Computed values

At the r2SCAN level, CaSn2S3 (space group P-3m1, trigonal) shows an E_form of -1.04 eV/atom.
At the r2SCAN + spin-orbit coupling level, electrons in the conduction band of Zr3GeO8 (space group I-42m, tetragonal) shows a maximum S²σ/τ at 300 K of 23 ×10¹⁰ W/(m K² s), a maximum S²σ/τ at 600 K of 41 ×10¹⁰ W/(m K² s) and a maximum S²σ/τ at 900 K of 46 ×10¹⁰ W/(m K² s).
According to r2SCAN, RhTaO4 (space group I41md, tetragonal) has a Fröhlich polaron constant α of conduction electrons of 2.25, a conduction-band polaron binding energy of 124 meV, a polaron-renormalized electron effective mass of 3.2 mₑ, a hole Fröhlich coupling constant of 1.89, a binding energy E_pol of a hole polaron of 104 meV and a h⁺ polaron eff. mass of 2.2 mₑ.
According to r2SCAN, LiSr3IrO6 (space group C2/c, monoclinic) has a root-mean-square displacement of Li along one axis at 298 K of 0.143 angstrom, a root-mean-square displacement of Sr along one axis at 298 K of 0.077 angstrom, a root-mean-square displacement of Ir along one axis at 298 K of 0.058 angstrom and a root-mean-square displacement of O along one axis at 298 K of 0.088 angstrom.
At the r2SCAN and r2SCAN+rVV10 level, Tl2GeS3 (space group P-1) shows an ion-clamped dielectric constant of 6.85, a vibrational part of the static dielectric constant of 13.4, a n of 2.62, a birefringence magnitude of 0.260, a below-gap reflectance of 0.200 and an electronic polarisability of 25.0 Å³ per formula unit.
At the r2SCAN + spin-orbit coupling level, electrons in the conduction band of Tl3SbS3 (space group R3m, rhombohedral) shows a 300 K Seebeck coefficient when doped to 1e+18 carriers per cubic centimeter of -475 μV/K, a 300 K Seebeck coefficient when doped to 1e+19 carriers per cubic centimeter of -280 μV/K, a 300 K Seebeck coefficient when doped to 1e+20 carriers per cubic centimeter of -115 μV/K and a 300 K Seebeck coefficient when doped to 1e+21 carriers per cubic centimeter of -36 μV/K.
According to r2SCAN+rVV10 and PBEsol+U, C8H12CoN2O4S (space group Pmc21, orthorhombic) has an ion-clamped dielectric constant of 2.92, a n of 1.71, a birefringence magnitude of 0.110, a below-gap reflectance of 0.069 and an electronic polarisability of 23.1 Å³ per formula unit.
According to r2SCAN+U, ZnNiSnO4 (space group Imma, orthorhombic) has an average frequency weighted by the Zn partial VDOS of 181 cm-1, an average frequency weighted by the Ni partial VDOS of 233 cm-1, an average frequency weighted by the Sn partial VDOS of 214 cm-1 and an average frequency weighted by the O partial VDOS of 461 cm-1.
At the r2SCAN+U level, BaMnIrO6 (space group P312, trigonal) (at 600 K) shows a cubic anharmonic force as a percentage of the harmonic force at classical thermal displacements of 21, a percentage contribution of four-phonon processes to the scattering of heat-carrying phonons of 14 and an off-diagonal contribution to lattice thermal conductivity in percent of 10.
According to r2SCAN, Y2OS2 (space group P21/c, monoclinic) (at 300 K) has a frequency at 50% cumulative lattice thermal conductivity for 100 nm grains of 69 cm-1 and a frequency at 90% cumulative lattice thermal conductivity for 100 nm grains of 192 cm-1.
At the r2SCAN+U level, Sr3CoPtO6 (space group C2/c, monoclinic) shows an E_form of -2.26 eV/atom.
At the r2SCAN+rVV10 level, Rb2PoSe4 (space group C2/m, monoclinic) shows a vibrational Helmholtz free energy at 50 K of 17 meV/atom, a vibrational Helmholtz free energy at 100 K of 9 meV/atom, a vibrational Helmholtz free energy at 200 K of -23 meV/atom, a vibrational Helmholtz free energy at 298 K of -66 meV/atom, a vibrational Helmholtz free energy at 600 K of -243 meV/atom and a vibrational Helmholtz free energy at 1000 K of -538 meV/atom.
According to r2SCAN+U, Y2MnPdO6 (space group P21/c) has a root-mean-square displacement of Y along one axis at 0 K of 0.036 angstrom, a root-mean-square displacement of Mn along one axis at 0 K of 0.035 angstrom, a root-mean-square displacement of Pd along one axis at 0 K of 0.032 angstrom and a root-mean-square displacement of O along one axis at 0 K of 0.056 angstrom.
At the r2SCAN level, cervantite (antimony(III,V) oxide) shows a maximum Pockels coefficient r_max of 1.83 pm/V, a largest product of the cubed refractive index and the Pockels coefficient of 20.3 pm/V and a maximum n³r/ε with ε along the applied field of 1.04 pm/V.
According to HSE06 + spin-orbit coupling, hole carriers in MgPdPt2O6 (space group Cmmm, orthorhombic) has a maximum S²σ/τ at 300 K of 20 ×10¹⁰ W/(m K² s), a maximum S²σ/τ at 600 K of 36 ×10¹⁰ W/(m K² s) and a maximum S²σ/τ at 900 K of 46 ×10¹⁰ W/(m K² s).
At the HSE06 level, hole carriers in TbCu4In (space group F-43m, cubic) shows a maximum S²σ/τ at 300 K of 52 ×10¹⁰ W/(m K² s), a maximum S²σ/τ at 600 K of 150 ×10¹⁰ W/(m K² s) and a maximum S²σ/τ at 900 K of 230 ×10¹⁰ W/(m K² s).
At the r2SCAN+U level, MnVF5 (space group C2/c, monoclinic) shows a ΔE_hull of 6 meV/atom and a volumetric mass density of 3.59 g/cc.
At the r2SCAN level, Zn3Te2Se (space group Cc) shows a refractive index for light polarized at θ = 47° from z and φ = 0° from x of 2.722, a refractive index for light polarized along the b axis of 2.725 and a refractive index for light polarized at θ = 43° from z and φ = 180° from x of 2.730.
According to HSE06 + spin-orbit coupling, Sb2SeS2 (space group Pnma, orthorhombic) has an undoped electrical conductivity over relaxation time along the a axis at 600 K of 0.0027 ×10¹⁸ per Ω m s, an undoped electrical conductivity over relaxation time along the a axis at 900 K of 0.046 ×10¹⁸ per Ω m s, an intrinsic b-axis conductivity normalised by the relaxation time τ at 600 K of 0.017 ×10¹⁸ per Ω m s, an intrinsic b-axis conductivity normalised by the relaxation time τ at 900 K of 0.39 ×10¹⁸ per Ω m s, an undoped electrical conductivity over relaxation time along the c axis at 600 K of 0.0021 ×10¹⁸ per Ω m s and an undoped electrical conductivity over relaxation time along the c axis at 900 K of 0.034 ×10¹⁸ per Ω m s.
At the r2SCAN + spin-orbit coupling level, holes in 2H-AgGaO2 (space group P63/mmc) (remark: The undoped crystal's own electrons and holes change the coefficient by 10 μV/K or more up to 10¹⁸ per cm³ at 900 K, and the second set's often at heavier doping and lower temperature too. Those values hang on the gap, and on giving electrons and holes the same relaxation time. r2SCAN usually makes a gap too narrow. HSE06 gives these bands a gap of 2.05 eV) shows a 600 K Seebeck coefficient when doped to 1e+18 carriers per cubic centimeter of 825 μV/K, a 600 K Seebeck coefficient when doped to 1e+19 carriers per cubic centimeter of 627 μV/K, a 600 K Seebeck coefficient when doped to 1e+20 carriers per cubic centimeter of 429 μV/K and a 600 K Seebeck coefficient when doped to 1e+21 carriers per cubic centimeter of 233 μV/K.
According to r2SCAN+rVV10, rubidium pentasulfide (Rb2S5) (space group P212121, orthorhombic) (at 300 K) has a frequency at 50% cumulative lattice thermal conductivity for 100 nm grains of 28 cm-1 and a frequency at 90% cumulative lattice thermal conductivity for 100 nm grains of 66 cm-1.
At the r2SCAN+rVV10 level, ScPS4 (space group P-1) (at 300 K) shows a frequency at 50% cumulative lattice thermal conductivity for 100 nm grains of 53 cm-1 and a frequency at 90% cumulative lattice thermal conductivity for 100 nm grains of 153 cm-1.
At the r2SCAN level, ZrRhBi (space group F-43m, cubic) shows a specific heat at constant volume at 298 K of 0.177 J/g·K.
At the r2SCAN+rVV10 level, Ag2In2TeS3 (space group C2, monoclinic) shows an rms vibrational amplitude of Te in the a direction at 298 K of 0.162 angstrom, a root-mean-square displacement of tellurium atoms along b at 298 K of 0.126 angstrom, a u_rms,∥c(Te, 298 K) of 0.143 angstrom, an rms vibrational amplitude of S in the a direction at 298 K of 0.135 angstrom, a root-mean-square displacement of sulfur atoms along b at 298 K of 0.134 angstrom and a u_rms,∥c(S, 298 K) of 0.134 angstrom.
At the r2SCAN level, lithium niobite (LiNbO2) (space group R3m, rhombohedral) shows a single-crystal elastic constant C11 of 450 GPa, a single-crystal elastic constant C12 of 114 GPa, a single-crystal elastic constant C13 of 31.0 GPa, a single-crystal elastic constant C33 of 276 GPa, a single-crystal elastic constant C44 of 29.4 GPa and a single-crystal elastic constant C14 of 17.4 GPa.
According to HSE06 + spin-orbit coupling, hole carriers in AgAsSeO6 (space group P312, trigonal) has a 900 K Seebeck coefficient when doped to 1e+18 carriers per cubic centimeter of 844 μV/K, a 900 K Seebeck coefficient when doped to 1e+19 carriers per cubic centimeter of 645 μV/K, a 900 K Seebeck coefficient when doped to 1e+20 carriers per cubic centimeter of 447 μV/K and a 900 K Seebeck coefficient when doped to 1e+21 carriers per cubic centimeter of 249 μV/K.
At the r2SCAN level, La3CuSiS7 (space group P63, hexagonal) shows a frequency of the strongest IR mode of 251 cm-1, an intensity of the strongest IR band of 1565 km/mol, a total IR intensity of 5461 km/mol and a wavenumber of the highest-lying longitudinal polar phonon of 560 cm-1.
At the r2SCAN level, Mg2TiRh5B2 (space group P4/mbm, tetragonal) shows an ωp of 3.6 eV, an rms Fermi velocity of 0.55 ×10⁶ m/s, a D(EF) including both spins of 0.21 per eV per atom, a λe-ph of 0.17, a transport electron-phonon coupling constant of 0.16 and a phonon energy ħω where cumulative λtr(ω) reaches λtr/2 of 20 meV.
According to r2SCAN, CoGa2Se4 (space group I-4, tetragonal) (at 600 K) has a frequency at 50% cumulative lattice thermal conductivity for 100 nm grains of 49 cm-1 and a frequency at 90% cumulative lattice thermal conductivity for 100 nm grains of 93 cm-1.
According to r2SCAN, tongbaite (chrome carbide) (at 300 K) has a median vg of heat-carrying phonons along the κ_max direction of 3.5 km/s and a median phonon lifetime (heat-carrying modes, κ_max direction) of 7.1 ps.
According to HSE06 + spin-orbit coupling, holes in Na5CuO2S (space group P4/mmm) has a 900 K Seebeck coefficient when doped to 1e+18 carriers per cubic centimeter of 823 μV/K, a 900 K Seebeck coefficient when doped to 1e+19 carriers per cubic centimeter of 625 μV/K, a 900 K Seebeck coefficient when doped to 1e+20 carriers per cubic centimeter of 427 μV/K and a 900 K Seebeck coefficient when doped to 1e+21 carriers per cubic centimeter of 234 μV/K.
According to r2SCAN, KEuSiS4 (space group P21, monoclinic) has an E_form of -1.48 eV/atom.